We ran DFT (PBEsol) on a (110) film of LiCaCoH6 (about 9 Å thick) and found that its ionization energy is 4.79 eV.

We ran HISS on a sheet of MnCoO4 (C2/m) (2 layers) (remark: doubtful: this k-mesh is coarse for a metal) and found that its ionization energy is 10.17 eV.

When a (111) slab of MoO$_{2}$ (molybdenum oxide) (#225) (8.5-Å-thick slab) is calculated with r2SCAN+D3(BJ)-ATM, the ionization energy is 5.31 eV.

When a (100) slab of TlIn$_{4}$I$_{5}$ (thallium indium iodide) (#71) (4.8-Å-thick slab) is calculated with hybrid DFT (HSE06), the ionization energy is 5.66 eV.

When Ga$_{5}$P$_{2}$Sb$_{3}$ (010) (#44) (10.3-Å-thick slab) is calculated with hybrid DFT (HSE06), the ionization energy is 5.10 eV.

We ran DFT (r2SCAN) on the (11-20) surface of HfWSi2C4 (P3m1) (8.0 Å film) and found that its ionization energy is 4.10 eV.

We ran DFT-LDA on a (010) slab of KNaC$_{2}$ (potassium sodium carbide) (#62) (8.2-Å-thick slab) and found that its ionization energy is 4.89 eV.

We ran r2SCAN+rVV10+SOC on a sheet of Sb2S3 (P21/c) (1 layer) and found that its ionization energy is 5.86 eV.